DFT results

Q: What does DFT-r2SCAN give for MnBPO [Pmc21]?
A: The V_zz(Mn) is 13.9 ×10²¹ V/m², the asymmetry parameter of the electric field gradient at Mn is 0.63, the absolute value of eQV_zz/h at the manganese nucleus is 111 MHz, the highest pure quadrupole resonance frequency of manganese is 31.3 MHz, the V_zz(B) is 0.38 ×10²¹ V/m² and the asymmetry parameter of the electric field gradient at B is 0.29.

Q: What does r2SCAN+rVV10 give for TaCuRb2S4 [#70]?
A: The computed minimum direct band gap is 2.76 eV and the computed band gap with SOC is 2.57 eV.

Task: estimate the r2SCAN+U+rVV10 shifted to the HSE06 gap result for WRb2I2Cl4 [#139].
Answer: ordinary refractive index at 589 nm 2.04 and refractive index n in the crystallographic c direction at λ = 589 nm 2.17

Q: What does DFT-r2SCAN give for KSi2O3N [#182]?
A: The ΔE_f is -2.40 eV atom⁻¹.

Q: What does r2SCAN+rVV10 give for Bi3La8Te4Se [#166]?
A: The density of electronic states at ε_F is 0.45 per eV per atom.

Q: What does DFT-r2SCAN give for Au2SbSe [#166]?
A: The L* value is 86, the CIE 1976 a* coordinate is -2, the CIELAB b* (+ yellow, − blue) is 2 and the chroma in the CIE L*a*b* colour space is 3.

Task: estimate the DFT-r2SCAN result for Zn8Mg3Y3 [#71].
Answer: first-neighbor distance r(Zn–Zn) 2.47 angstrom, nearest-neighbour Mg–Zn distance 2.64 angstrom and nearest-neighbour Y–Zn distance 3.04 angstrom

Task: estimate the r2SCAN+U result for Mn4LiCs11O16 [#121].
Answer: absolute value of eQV_zz/h at the manganese nucleus 3.74 MHz and highest pure quadrupole resonance frequency of manganese 1.08 MHz

Task: estimate the DFT-r2SCAN result for calcium indium sulfide [#91].
Answer: electron DOS effective mass 0.18 m_e, N_c at 300 K 2e+18 cm^-3, gap to the next-higher conduction band 0.59 eV, hole effective mass m_p* 1.8 m_e, m_h* (DOS) 4.7 m_e and effective density of states in the valence band at 300 K 2.6e+20 cm^-3

Q: What does r2SCAN+rVV10 give for SnAuAg2Se4 [#121]?
A: The maximum ρλ over the transport axes is 29.7 ×10⁻¹⁶ Ω m².

Task: estimate the r2SCAN+rVV10 result for SnSr2S4 [#62].
Answer: computed VBM–CBM gap 2.88 eV

Q: What does DFT-r2SCAN give for Cu2Bi2CeO4S2 [#139]?
A: The magnetization is 0.001 T and the degree of spin polarisation at the Fermi energy is 68 %.

Task: estimate the r2SCAN+U result for Ba4CrNb3O12 [Im-3m].
Answer: ε_2^inter(0.5 eV) 1.2, ε_2^inter(0.75 eV) 14, ε_2^inter(1 eV) 5.7, ε_2^inter(1.25 eV) 2.0, ε_2^inter(1.5 eV) 0.91 and ε_2^inter(2 eV) 0.20

Q: What does DFT-r2SCAN give for V2HgCeO8 [#119]?
A: The volume per atom is 13.7 Å^3/atom.

Task: estimate the r2SCAN+rVV10 result for ZrCaSb2 [#160].
Answer: maximum ρλ over the transport axes 44.3 ×10⁻¹⁶ Ω m²

Q: What does r2SCAN shifted to the HSE06 gap give for zinc orthotellurate [#14]?
A: The 589 nm index of refraction with vibration direction nearly normal to (001) is 2.03, the principal refractive index at 589 nm (7° from a) is 2.04 and the n (E ∥ b, λ = 589 nm) is 2.04.